Crystal & Symmetry & Functional & Result \\
\hline
Ca$_3$Cu$_3$(AsO$_4$)$_4$ & No. 5 & r2SCAN+U & mean Bader charge (Ca) 1.67 e; mean Bader charge (Cu) 1.28 e; mean Bader charge (As) 2.82 e; mean Bader charge (O) -1.26 e \\
Ti2MoZn & P4/mmm & DFT (r2SCAN) & mean Bader charge (Ti) 1.12 e; mean Bader charge (Mo) -1.25 e; mean Bader charge (Zn) -0.99 e \\
C$_{16}$H$_{10}$ClNO$_2$ & No. 2 & r2SCAN+rVV10 & mean Bader charge (C) 0.19 e; mean Bader charge (H) 0.08 e; mean Bader charge (O) -1.19 e; mean Bader charge (N) -1.30 e; mean Bader charge (Cl) -0.23 e \\
Ca$_2$ScHfSb$_4$ & No. 10 & r2SCAN+rVV10 & mean Bader charge (Ca) 1.40 e; mean Bader charge (Sc) 1.58 e; mean Bader charge (Hf) 1.64 e; mean Bader charge (Sb) -1.50 e \\
Ca$_4$PtN & No. 15 & DFT (r2SCAN) & mean Bader charge (Ca) 1.24 e; mean Bader charge (Pt) -2.83 e; mean Bader charge (N) -2.11 e \\
ZrVZn$_4$ & No. 216 & DFT (r2SCAN) & mean Bader charge (Zr) 1.34 e; mean Bader charge (V) 0.64 e; mean Bader charge (Zn) -0.49 e \\
La3Pt7Au2 & R-3m & DFT (r2SCAN) & mean Bader charge (La) 1.65 e; mean Bader charge (Pt) -0.60 e; mean Bader charge (Au) -0.37 e \\
CH$_6$Br$_3$CaN$_3$ & No. 62 & r2SCAN+rVV10 & mean Bader charge (Ca) 1.54 e; mean Bader charge (C) 1.87 e; mean Bader charge (N) -1.30 e; mean Bader charge (H) 0.47 e; mean Bader charge (Br) -0.78 e \\
Fe$_6$CoPd$_{12}$ & No. 148 & DFT (r2SCAN) & mean Bader charge (Fe) 0.66 e; mean Bader charge (Co) 0.52 e; mean Bader charge (Pd) -0.37 e \\
La2PtAu3Zn4 & P-4m2 & DFT (r2SCAN) & mean Bader charge (La) 1.68 e; mean Bader charge (Pt) -1.10 e; mean Bader charge (Au) -1.11 e; mean Bader charge (Zn) 0.27 e \\
Ta$_3$CSe$_3$ & No. 148 & r2SCAN+rVV10 & mean Bader charge (Ta) 1.47 e; mean Bader charge (C) -2.10 e; mean Bader charge (Se) -0.77 e \\
CoIn$_2$Te$_4$ & No. 121 & r2SCAN+rVV10 & mean Bader charge (Co) 0.55 e; mean Bader charge (In) 0.80 e; mean Bader charge (Te) -0.54 e \\
GaTiSbO6 & P42nm & DFT (r2SCAN) & mean Bader charge (Ga) 2.06 e; mean Bader charge (Ti) 2.41 e; mean Bader charge (Sb) 3.11 e; mean Bader charge (O) -1.26 e \\
Mn$_2$TiSe$_6$ & No. 12 & r2SCAN+rVV10 & mean Bader charge (Mn) 1.14 e; mean Bader charge (Ti) 1.72 e; mean Bader charge (Se) -0.67 e \\
C10H12O4 & P21/c & r2SCAN+rVV10 & mean Bader charge (C) 0.39 e; mean Bader charge (H) 0.06 e; mean Bader charge (O) -1.16 e \\
TiICl2 & P-1 & r2SCAN+U+rVV10 & mean Bader charge (Ti) 1.82 e; mean Bader charge (I) -0.49 e; mean Bader charge (Cl) -0.66 e \\
Ca$_6$Sn$_2$NS & No. 225 & r2SCAN+rVV10 & mean Bader charge (Ca) 1.37 e; mean Bader charge (Sn) -2.27 e; mean Bader charge (N) -2.06 e; mean Bader charge (S) -1.61 e \\
Sr3Pd6Sn2 & Im-3m & DFT (r2SCAN) & mean Bader charge (Sr) 1.32 e; mean Bader charge (Pd) -0.67 e; mean Bader charge (Sn) 0.05 e \\
Ca2ScWO6 & C2/m & r2SCAN+U & mean Bader charge (Ca) 1.61 e; mean Bader charge (Sc) 2.09 e; mean Bader charge (W) 2.87 e; mean Bader charge (O) -1.36 e \\
La5Ag4Ga & P4/mmm & DFT (r2SCAN) & mean Bader charge (La) 1.29 e; mean Bader charge (Ag) -1.28 e; mean Bader charge (Ga) -1.32 e \\
MgCu4Ag & F-43m & DFT (r2SCAN) & mean Bader charge (Mg) 1.61 e; mean Bader charge (Cu) -0.32 e; mean Bader charge (Ag) -0.35 e \\
FeTi$_5$(PO$_4$)$_6$ & No. 1 & r2SCAN+U & mean Bader charge (Fe) 1.58 e; mean Bader charge (Ti) 2.21 e; mean Bader charge (P) 3.90 e; mean Bader charge (O) -1.50 e \\
MgZnS2 & P-4m2 & DFT (r2SCAN) & mean Bader charge (Mg) 1.67 e; mean Bader charge (Zn) 0.97 e; mean Bader charge (S) -1.32 e \\
HfNiCu & No. 65 & DFT (r2SCAN) & mean Bader charge (Hf) 1.52 e; mean Bader charge (Ni) -0.83 e; mean Bader charge (Cu) -0.69 e \\